Simulation summary

Within TASK, near-interface oxygen vacancy in a-HfO<sub>2</sub>/a-Al<sub>2</sub>O<sub>3</sub> (z = 1.9 Å into a-Al<sub>2</sub>O<sub>3</sub> (z = 0 at interface 1), bonding neighbors: 3 Al) (remark: one site in one model; shallow levels aren't counted; a lower structure may be missing) is found to have a most stable defect charge state with the Fermi energy at the amorphous HfO<sub>2</sub> valence-band edge of 2 e and a defect charge state with the Fermi level at the conduction band edge of amorphous HfO<sub>2</sub> of 0.00 e.
a free-standing (110) film of 4 cation layers cut from rutile (P42/mnm) GeO2 (2×1 cell, with 1 × (3 O replaced by 2 N) on each face per 36 Å² cell) was studied in one-shot HSE06 on r2SCAN+rVV10 orbitals and geometries (remark: this method missed its lab check; the k-mesh can miss a band edge), where its ionization energy from the bulk VBM averaged over both surfaces equals 9.07 eV.
Within HSE06 on r2SCAN+rVV10 geometries, HfO<sub>2</sub>:Ba (Pca2₁, 6.25% cation-site substitution, 3.12% of O sites vacant for charge balance) ((111) film, -2% biaxial strain, one Hf<sub>30</sub>Ba<sub>2</sub>O<sub>62</sub> SQS) (remark: not checked against measurements) is found to have a theoretical E<sub>gap</sub> (counting any defect levels) of 5.46 eV.
Within r2SCAN+rVV10, a SnSSe (S-Sn-Se from the bottom) on HfSe<sub>2</sub> bilayer midway between AbC AbC and AbC BcA stacking (stacking written from the bottom layer up, anion sites capitalized, lattice mismatch fully accommodated by strain) (remark: not checked against measurements) is found to have a stacking energy relative to AbC AbC of 23.61 meV per unit cell, an interlayer spacing d (between the facing atomic planes) of 3.210 angstrom and a ΔV (top vacuum − bottom vacuum) of 258.2 mV.
the gas-phase protolysis WOF4 + PH3 → WO(PH2)F3 + HF was studied in PBE0-D3(BJ)//ωB97X-D3(BJ) (remark: the same calculation in ωB97M-V missed its lab check on activation energies), where its ΔH‡(298 K) relative to separated reactants on the singlet surface equals 100.4 kJ mol⁻¹.
Within rev-vdW-DF2, the reaction Co(acac)3* → Co(CH3C(O)CHC(CH2)O)(acac)2* + H* on Co/Si-terminated CoSi(100) precovered with 5.1 Cl per nm² (1.56 nm² cell, acac: acetylacetonate) (remark: this method missed its lab check on clean surfaces' barriers) is found to have an energy barrier for the surface reaction from the adsorbed initial state of 1.75 eV and a transition-state level on the energy profile, with the gas-phase reactant as zero of 1.06 eV.
The Si–Li complex (Si<sub>Ga</sub>–Li<sub>Ga</sub>) in monoclinic Ga<sub>2</sub>O<sub>3</sub> (charge +1, spin 1, on the Ga site with 4 O at a mean 1.84 Å and the Ga site with 4 O at a mean 1.84 Å, about C1 symmetry, nucleus: O with 3 Ga at 1.85 to 2.00 Å, 4.93 Å from the atom with the most spin) was studied in hybrid DFT (HSE06), where its ¹⁷O principal hyperfine coupling constant (smallest in magnitude) equals -4.83 MHz, its ¹⁷O A-tensor eigenvalue of intermediate magnitude equals -4.89 MHz, its largest-magnitude principal value of the ¹⁷O hyperfine tensor equals -38.6 MHz and its core contribution to the ¹⁷O Fermi contact term equals 9.48 MHz.
the m-ZrO<sub>2</sub>(-111)-supported Co_4 cluster (bare support) (lowest-energy structure found, unreacted with the surface) was studied in HSE06+D3(BJ)//r2SCAN+rVV10 (remark: the same calculation in r2SCAN+rVV10 missed its lab check), where its binding energy per atom relative to free atoms (positive = bound) equals 2.33 eV and its fragmentation energy into adsorbed clusters of 2 and 2 atoms equals 0.78 eV.
Within r2SCAN with HSE06 band edges, Rh at the Mg position (Rh<sub>Mg</sub>) in magnesium zinc oxide MgZnO<sub>2</sub> (Pmc2<sub>1</sub>) (alloy with an ordered atomic arrangement) is found to have a zero-phonon line energy E<sub>ZPL</sub> for capture of a hole by the defect with charge 0 of 1.97 eV, a relaxation energy E<sub>rel</sub> (hole capture, initial charge 0) of 1.03 eV and a classical barrier ΔE<sub>b</sub> for non-radiative hole capture in the 0 charge state of 0.21 eV.
Within DFT (r2SCAN), an O atom (bonded to 4 Zn; to 1 Ga and 3 Zn without the defect; 2.68 Å from the defect) at an O vacancy (charge +2; the missing O was bonded to 1 Ga and 2 Zn; nearest metals Zn at 1.7 Å, Ga at 2.6 Å, Zn at 3.1 Å, Zn at 3.2 Å and Ga at 3.3 Å) in amorphous Ga-Zn oxide (Ga:Zn = 1:2) (remark: not checked against measurements; a learned potential made the glass; without the cell's charged background, about 0.2 eV higher per unit of positive charge; with the core hole its sign may differ) is found to have an initial-state O 1s core-level binding energy shift relative to the O average in the defect-free film of -0.73 eV and a defect-induced initial-state shift in the O 1s binding energy of the same atom of -0.38 eV.
Within DFT (r2SCAN), the W–La complex (W<sub>Hf</sub>–La<sub>Hf</sub>) in hafnium zirconium oxide HfZrO<sub>4</sub> (Pc) (polar orthorhombic phase, alternating Hf/Zr (001) layers, charge state +1) (remark: such values missed their lab check) is found to have an O 1s binding energy shift relative to defect-free bulk in the initial-state approximation (single atom 4.1 Å from the defect centre) of -0.02 eV and an O 1s binding energy shift relative to defect-free bulk in the initial-state approximation (single atom 5.2 Å from the defect centre) of 0.23 eV.
Within r2SCAN+rVV10, the reaction SiH2(g) + H* → SiH3* (insertion in a surface bond) at a surface Si atom on H-covered 3C-SiC(001)-2×1 (1.52 nm² cell) (remark: not checked against measurements; a structure isn't fully relaxed) is found to have an adsorption energy prior to reaction, negative for binding of -1.09 eV and an overall reaction energy, from the separated reactants to the product of -2.71 eV.
OH adsorbed on TiN(111), with a full layer of F in the places of the next N (coverage 1.08 per nm², intact) was studied in r2SCAN+rVV10 (remark: not checked against measurements; an idealized termination; at best metastable, as a reacted form is lower in r2SCAN+rVV10; a bond of the surface opens), where its adsorption energy, defined as E(adsorbate/surface) − E(surface) − E(free adsorbate) equals -3.42 eV.
Within DFT (r2SCAN), Ga on Mg's site in MgZn3Se4 (P-43m) (an ordered alloy) is found to have a gallium Bader net charge at a total defect charge of +1 of 1.11 e.
Within RPBE//r2SCAN+rVV10, the etch step (*O)SiF2(CH3) + HF(g) + NH3(g) → *OH + NH3(g) + SiF3(CH3)(g) (HF breaking the last Si-O back bond, with NH3 as the proton's relay) on (101) surface of α-cristobalite SiO<sub>2</sub> with a single-silanol density of 4.9 nm⁻² (in-plane cell area of 1.63 nm²) (remark: r2SCAN+rVV10 missed its lab check on barriers; a barrierless path may exist; a higher saddle may lie on the way; the saddle covers only a later part of the step) is found to have an energy of the transition state with respect to the infinitely separated reactants of -0.20 eV.
The vacancy–Hf complex (V<sub>Y</sub>–Hf<sub>Y</sub>) in C-type Y<sub>2</sub>O<sub>3</sub> (charge -1, spin 1/2, on the Y site with 6 O at a mean 2.28 Å and the Y site with 6 O at a mean 2.28 Å, about C1 symmetry, nucleus: O with 4 Y at 2.26 to 2.33 Å, 2.79 Å from the atom with the most spin) was studied in hybrid DFT (HSE06) (remark: this charge is never the stable one), where its ¹⁷O principal hyperfine coupling constant (smallest in magnitude) equals 0.95 MHz, its ¹⁷O A-tensor eigenvalue of intermediate magnitude equals 0.99 MHz, its largest-magnitude principal value of the ¹⁷O hyperfine tensor equals -20.6 MHz and its core contribution to the ¹⁷O Fermi contact term equals 5.94 MHz.
Within DFT (LDA), monoclinic (P21/c) HfO2 with Y on 6.25% of the cation sites and Mo on 3.12% of the cation sites (stress-free, one quasi-random Hf29Y2MoO64 cell) (remark: not checked against measurements) is found to have a shortest edge length of the pseudo-cubic unit cell of 5.061 angstrom, a middle pseudocubic lattice parameter of 5.154 angstrom and a longest edge of the pseudocubic cell of 5.222 angstrom.
Within HISS, Ga_Si near the Si<sub>3</sub>N<sub>4</sub>/GaN polar-face interfaces (0.8 Å into the amorphous Si3N4 from interface 2, the N face, (000-1), of GaN against Si3N4, at a site bonded to 4 N, Fermi level at the VBM of GaN, against α-Ga and Si) (remark: one site in one model; a hybrid's energy for a metal is a doubtful reference; not checked against measurements) is found to have a formation energy of the defect with charge q = 0 of 3.52 eV and a formation energy of the defect with charge q = -1 of 4.71 eV.
Within DFT (r2SCAN), a N antisite on the B site (N<sub>B</sub>) in h-BN (N↑ − N↓ equivalent to 0 μB at q = 0 and 1 μB at q = -1) (remark: the same atoms are lower as another defect; such values missed their lab check) is found to have a structural relaxation energy of the q = 0 state from the atomic positions of the q = -1 state of 2.00 eV.
the S-decorated V_O near the interface of SiO<sub>2</sub> on Si<sub>0.5</sub>Ge<sub>0.5</sub>(001) strained to match Si (at a depth of 0.3 Å in the Si<sub>0.5</sub>Ge<sub>0.5</sub> from interface 1) was studied in hybrid DFT (HSE06) (remark: one site in one model), where its total spin magnetization in charge state 0 equals 0.00 μ_B, its closest-neighbor bond length of the S atom, to Si, charge state 0 equals 2.121 angstrom and its IAO charge of the S atom, charge state 0 equals -0.37 e.
Within ωB97M-V/SMD//B3LYP-D4 with no outer waters, the aqueous equilibrium [Mn(H3SiO4)(H2O)5]⁺ + H3SiO4⁻ ⇌ [Mn(H3SiO4)2(H2O)4] + H2O (ligand, in any protonation state: silicate) (remark: this method missed its lab check; the method's mean absolute error on like measurements is 9.3 log units) is found to have a log K for binding at 25 °C of 8.7 and a Δ<sub>r</sub>G⦵(25 °C) of -49.5 kJ mol⁻¹.
Within hybrid DFT (HSE06), the H–N complex (H<sub>i</sub>–N<sub>O</sub>) in indium gallium zinc oxide InGaZnO<sub>4</sub> (P2/m) (cations ordered, O site, first shell of 2 Ga + 2 Zn with mean distance 2.03 Å, m<sub>tot</sub> = 1 μB at q = +3 and 0 μB at q = +2, metastable (not lowest-energy) state at q = +2) (remark: one charge is never the lowest (negative U); the pair isn't bound at some charges; such values missed their lab check) is found to have a structural relaxation energy of the q = +3 state from the atomic positions of the q = +2 state of 1.29 eV, a Huang–Rhys factor S for relaxation in charge state +3 from the geometry of charge state +2 of 42, an effective mode energy in charge state +3, one-dimensional +3/+2 configuration coordinate of 27 meV, a structural relaxation energy of the q = +2 state from the atomic positions of the q = +3 state of 1.52 eV, a Huang–Rhys factor S for relaxation in charge state +2 from the geometry of charge state +3 of 40 and an effective mode energy in charge state +2, one-dimensional +3/+2 configuration coordinate of 35 meV.
the reaction Hf(NH2)CpCl* → Hf(NH2)Cl* + (Cp)* on Hf/N-terminated HfN(100) was studied in rev-vdW-DF2 (remark: this method puts whole depositions too far uphill), where its reaction energy for separately adsorbed reactants and products equals 0.40 eV.
Zr (P6<sub>3</sub>/mmc) (sheared along [1-100] on (0001), cell otherwise free to relax) was studied in DFT (r2SCAN), where its shear stress (true) at 1.4% applied shear strain equals 0.47 GPa, its shear stress (true) at 3.5% applied shear strain equals 1.15 GPa, its shear stress (true) at 7% applied shear strain equals 2.17 GPa, its shear stress (true) at 10.5% applied shear strain equals 2.96 GPa, its shear stress (true) at 14% applied shear strain equals 3.58 GPa and its shear stress (true) at 15.8% applied shear strain equals 3.77 GPa.